Calculations on Ti2SnSiO8 (Pmmm) (at 4 GPa) with r2SCAN yield a harmonic average of the effective mass of holes over crystal directions of 1.859 m_e.

With PBE, we obtain for InIr₄LiO₈ (F4̄3m) a ρ_calc of 9.655 g/cm³, a nearest-neighbor distance averaged over all atoms of 2.094 angstrom, a length of lattice vector a of 8.882 angstrom and a mean bond length between the Li site and its 4 nearest neighbours of 2.164 angstrom.